Calculated properties

Crystal & Symmetry & System & Method & Remark & Result \\
\hline
SnCuLa₃S₇ & #173 & electrons as charge carriers & r2SCAN + SOC & - & S at carrier concentration 1e+18 cm⁻³ and T = 300 K -597 uV/K; S at carrier concentration 1e+19 cm⁻³ and T = 300 K -401 uV/K; S at carrier concentration 1e+20 cm⁻³ and T = 300 K -216 uV/K; S at carrier concentration 1e+21 cm⁻³ and T = 300 K -57 uV/K \\
antiperovskite SnBa₃O & #221 & p-type carriers & HSE06 + SOC & - & S at carrier concentration 1e+18 cm⁻³ and T = 300 K 19 uV/K; S at carrier concentration 1e+19 cm⁻³ and T = 300 K 132 uV/K; S at carrier concentration 1e+20 cm⁻³ and T = 300 K 48 uV/K \\
Li7NbO6 & R3 & holes & r2SCAN + SOC & - & S at carrier concentration 1e+18 cm⁻³ and T = 300 K 618 uV/K; S at carrier concentration 1e+19 cm⁻³ and T = 300 K 420 uV/K; S at carrier concentration 1e+20 cm⁻³ and T = 300 K 232 uV/K; S at carrier concentration 1e+21 cm⁻³ and T = 300 K 106 uV/K \\
m-GaTe & - & p-type carriers & HSE06 + SOC & - & S at carrier concentration 1e+18 cm⁻³ and T = 300 K 468 uV/K; S at carrier concentration 1e+19 cm⁻³ and T = 300 K 277 uV/K; S at carrier concentration 1e+20 cm⁻³ and T = 300 K 114 uV/K; S at carrier concentration 1e+21 cm⁻³ and T = 300 K 22 uV/K \\
BaHBr & #129 & electrons as charge carriers & HSE06 + SOC & - & S at carrier concentration 1e+18 cm⁻³ and T = 300 K -410 uV/K; S at carrier concentration 1e+19 cm⁻³ and T = 300 K -219 uV/K; S at carrier concentration 1e+20 cm⁻³ and T = 300 K -71 uV/K \\
cubic double perovskite WMgPb₂O₆ & - & electrons as charge carriers & HSE06 + SOC & - & S at carrier concentration 1e+18 cm⁻³ and T = 300 K -581 uV/K; S at carrier concentration 1e+19 cm⁻³ and T = 300 K -385 uV/K; S at carrier concentration 1e+20 cm⁻³ and T = 300 K -204 uV/K; S at carrier concentration 1e+21 cm⁻³ and T = 300 K -81 uV/K \\
litharge (PbO) & - & p-type carriers & r2SCAN + SOC & - & S at carrier concentration 1e+18 cm⁻³ and T = 300 K 633 uV/K; S at carrier concentration 1e+19 cm⁻³ and T = 300 K 434 uV/K; S at carrier concentration 1e+20 cm⁻³ and T = 300 K 235 uV/K; S at carrier concentration 1e+21 cm⁻³ and T = 300 K 58 uV/K \\
Sc₂Ba₂O₅ & #55 & p-type carriers & r2SCAN + SOC & The holes are so heavy that they may hop rather than move in bands, which the calculation assumes & S at carrier concentration 1e+18 cm⁻³ and T = 300 K 732 uV/K; S at carrier concentration 1e+19 cm⁻³ and T = 300 K 534 uV/K; S at carrier concentration 1e+20 cm⁻³ and T = 300 K 336 uV/K; S at carrier concentration 1e+21 cm⁻³ and T = 300 K 144 uV/K \\
GeAsSe & #52 & p-type carriers & HSE06 + SOC & - & S at carrier concentration 1e+18 cm⁻³ and T = 300 K 666 uV/K; S at carrier concentration 1e+19 cm⁻³ and T = 300 K 468 uV/K; S at carrier concentration 1e+20 cm⁻³ and T = 300 K 275 uV/K; S at carrier concentration 1e+21 cm⁻³ and T = 300 K 103 uV/K \\
Na2MgPb & P63/mmc & electrons & HSE06 + SOC & - & S at carrier concentration 1e+18 cm⁻³ and T = 300 K 3 uV/K; S at carrier concentration 1e+19 cm⁻³ and T = 300 K 3 uV/K; S at carrier concentration 1e+20 cm⁻³ and T = 300 K -11 uV/K; S at carrier concentration 1e+21 cm⁻³ and T = 300 K -33 uV/K \\
GaAgTeS & #9 & electrons as charge carriers & HSE06 + SOC & - & S at carrier concentration 1e+18 cm⁻³ and T = 300 K -252 uV/K; S at carrier concentration 1e+19 cm⁻³ and T = 300 K -92 uV/K; S at carrier concentration 1e+20 cm⁻³ and T = 300 K -25 uV/K \\
GaLaO₃ & #74 & electrons as charge carriers & HSE06 + SOC & - & S at carrier concentration 1e+18 cm⁻³ and T = 300 K -380 uV/K; S at carrier concentration 1e+19 cm⁻³ and T = 300 K -191 uV/K; S at carrier concentration 1e+20 cm⁻³ and T = 300 K -58 uV/K \\
Pt₃Ba₂O₈ & #12 & p-type carriers & HSE06 + SOC & - & S at carrier concentration 1e+18 cm⁻³ and T = 300 K 609 uV/K; S at carrier concentration 1e+19 cm⁻³ and T = 300 K 411 uV/K; S at carrier concentration 1e+20 cm⁻³ and T = 300 K 218 uV/K; S at carrier concentration 1e+21 cm⁻³ and T = 300 K 67 uV/K \\
Al₄GaAgS₈ & #111 & p-type carriers & r2SCAN + SOC & - & S at carrier concentration 1e+18 cm⁻³ and T = 300 K 655 uV/K; S at carrier concentration 1e+19 cm⁻³ and T = 300 K 456 uV/K; S at carrier concentration 1e+20 cm⁻³ and T = 300 K 260 uV/K; S at carrier concentration 1e+21 cm⁻³ and T = 300 K 77 uV/K \\
ordered GeTe₀.₅Se₀.₅ & #26 & electrons as charge carriers & HSE06 + SOC & - & S at carrier concentration 1e+18 cm⁻³ and T = 300 K -428 uV/K; S at carrier concentration 1e+20 cm⁻³ and T = 300 K -80 uV/K; S at carrier concentration 1e+21 cm⁻³ and T = 300 K -34 uV/K \\
TaAgF₆ & #132 & p-type carriers & r2SCAN + SOC & The holes are so heavy that they may hop rather than move in bands, which the calculation assumes & S at carrier concentration 1e+18 cm⁻³ and T = 300 K 779 uV/K; S at carrier concentration 1e+19 cm⁻³ and T = 300 K 581 uV/K; S at carrier concentration 1e+20 cm⁻³ and T = 300 K 382 uV/K; S at carrier concentration 1e+21 cm⁻³ and T = 300 K 184 uV/K \\
SrN₂O₆ & #205 & p-type carriers & r2SCAN + SOC & The holes are so heavy that they may hop rather than move in bands, which the calculation assumes & S at carrier concentration 1e+18 cm⁻³ and T = 300 K 798 uV/K; S at carrier concentration 1e+19 cm⁻³ and T = 300 K 600 uV/K; S at carrier concentration 1e+20 cm⁻³ and T = 300 K 401 uV/K; S at carrier concentration 1e+21 cm⁻³ and T = 300 K 200 uV/K \\
Pb₂O₃ & #14 & p-type carriers & r2SCAN + SOC & The undoped crystal's own electrons and holes change the coefficient by 10 μV/K or more up to 10¹⁸ per cm³ at 900 K, and the second set's often at heavier doping and lower temperature too. Those values hang on the gap, and on giving electrons and holes the same relaxation time. r2SCAN usually makes a gap too narrow. HSE06 gives these bands a gap of 1.97 eV & S at carrier concentration 1e+18 cm⁻³ and T = 300 K 662 uV/K; S at carrier concentration 1e+19 cm⁻³ and T = 300 K 464 uV/K; S at carrier concentration 1e+20 cm⁻³ and T = 300 K 268 uV/K; S at carrier concentration 1e+21 cm⁻³ and T = 300 K 94 uV/K \\
scheelite-type HfSiO₄ & - & p-type carriers & r2SCAN + SOC & - & S at carrier concentration 1e+18 cm⁻³ and T = 300 K 715 uV/K; S at carrier concentration 1e+19 cm⁻³ and T = 300 K 517 uV/K; S at carrier concentration 1e+20 cm⁻³ and T = 300 K 321 uV/K; S at carrier concentration 1e+21 cm⁻³ and T = 300 K 144 uV/K \\
β-V₂Mg₂O₇ & - & p-type carriers & r2SCAN + SOC & The holes are so heavy that they may hop rather than move in bands, which the calculation assumes & S at carrier concentration 1e+18 cm⁻³ and T = 300 K 740 uV/K; S at carrier concentration 1e+19 cm⁻³ and T = 300 K 542 uV/K; S at carrier concentration 1e+20 cm⁻³ and T = 300 K 346 uV/K; S at carrier concentration 1e+21 cm⁻³ and T = 300 K 159 uV/K \\
HgAg₂GeSe₃S & #8 & electrons as charge carriers & HSE06 + SOC & - & S at carrier concentration 1e+18 cm⁻³ and T = 300 K -234 uV/K; S at carrier concentration 1e+19 cm⁻³ and T = 300 K -83 uV/K; S at carrier concentration 1e+20 cm⁻³ and T = 300 K -25 uV/K \\
WYN₃ & #11 & p-type carriers & r2SCAN + SOC & - & S at carrier concentration 1e+18 cm⁻³ and T = 300 K 642 uV/K; S at carrier concentration 1e+19 cm⁻³ and T = 300 K 444 uV/K; S at carrier concentration 1e+20 cm⁻³ and T = 300 K 255 uV/K; S at carrier concentration 1e+21 cm⁻³ and T = 300 K 96 uV/K \\
GaY₃S₆ & #36 & electrons as charge carriers & r2SCAN + SOC & - & S at carrier concentration 1e+18 cm⁻³ and T = 300 K -594 uV/K; S at carrier concentration 1e+19 cm⁻³ and T = 300 K -397 uV/K; S at carrier concentration 1e+20 cm⁻³ and T = 300 K -209 uV/K; S at carrier concentration 1e+21 cm⁻³ and T = 300 K -65 uV/K \\
pectolite (NaCa₂Si₃O₉H) & - & electrons as charge carriers & r2SCAN + SOC & - & S at carrier concentration 1e+18 cm⁻³ and T = 300 K -399 uV/K; S at carrier concentration 1e+19 cm⁻³ and T = 300 K -209 uV/K; S at carrier concentration 1e+20 cm⁻³ and T = 300 K -66 uV/K \\
La₂SrSe₄ & #122 & p-type carriers & HSE06 + SOC & - & S at carrier concentration 1e+18 cm⁻³ and T = 300 K 488 uV/K; S at carrier concentration 1e+19 cm⁻³ and T = 300 K 295 uV/K; S at carrier concentration 1e+20 cm⁻³ and T = 300 K 139 uV/K; S at carrier concentration 1e+21 cm⁻³ and T = 300 K 64 uV/K \\
BaZnSe₂O₈ & #148 & electrons as charge carriers & HSE06 + SOC & - & S at carrier concentration 1e+18 cm⁻³ and T = 300 K -398 uV/K; S at carrier concentration 1e+19 cm⁻³ and T = 300 K -208 uV/K; S at carrier concentration 1e+20 cm⁻³ and T = 300 K -67 uV/K \\
BiCa₄AsO & #107 & electrons as charge carriers & HSE06 + SOC & - & S at carrier concentration 1e+18 cm⁻³ and T = 300 K -355 uV/K; S at carrier concentration 1e+19 cm⁻³ and T = 300 K -171 uV/K; S at carrier concentration 1e+20 cm⁻³ and T = 300 K -57 uV/K \\
In₃SbS₆ & #11 & p-type carriers & r2SCAN + SOC & - & S at carrier concentration 1e+18 cm⁻³ and T = 300 K 622 uV/K; S at carrier concentration 1e+19 cm⁻³ and T = 300 K 424 uV/K; S at carrier concentration 1e+20 cm⁻³ and T = 300 K 227 uV/K; S at carrier concentration 1e+21 cm⁻³ and T = 300 K 67 uV/K \\
Y₄N₂Se₂S & #12 & electrons as charge carriers & HSE06 + SOC & - & S at carrier concentration 1e+18 cm⁻³ and T = 300 K -584 uV/K; S at carrier concentration 1e+19 cm⁻³ and T = 300 K -386 uV/K; S at carrier concentration 1e+20 cm⁻³ and T = 300 K -191 uV/K; S at carrier concentration 1e+21 cm⁻³ and T = 300 K -29 uV/K \\
SnMgTe₂ & #166 & p-type carriers & HSE06 + SOC & - & S at carrier concentration 1e+18 cm⁻³ and T = 300 K -65 uV/K; S at carrier concentration 1e+19 cm⁻³ and T = 300 K 12 uV/K; S at carrier concentration 1e+20 cm⁻³ and T = 300 K 42 uV/K \\
Mg2HfTiN4 & P2/m & electrons & HSE06 + SOC & - & S at carrier concentration 1e+18 cm⁻³ and T = 300 K -469 uV/K; S at carrier concentration 1e+19 cm⁻³ and T = 300 K -278 uV/K; S at carrier concentration 1e+20 cm⁻³ and T = 300 K -124 uV/K; S at carrier concentration 1e+21 cm⁻³ and T = 300 K -38 uV/K \\
Zn₂P₂S₆ & #12 & p-type carriers & r2SCAN + SOC & - & S at carrier concentration 1e+18 cm⁻³ and T = 300 K 566 uV/K; S at carrier concentration 1e+19 cm⁻³ and T = 300 K 369 uV/K; S at carrier concentration 1e+20 cm⁻³ and T = 300 K 186 uV/K; S at carrier concentration 1e+21 cm⁻³ and T = 300 K 54 uV/K \\